Simulation summary

DFT-PBE gives Na<sub>2</sub>ZnTe<sub>2</sub> (Ibam) a total magnetic moment per atom of 0.00 μB/atom.

DFT-r2SCAN predicts that KFe<sub>2</sub>S<sub>4</sub> (I4/m) has a total magnetic moment per atom of 0.00 μB/atom.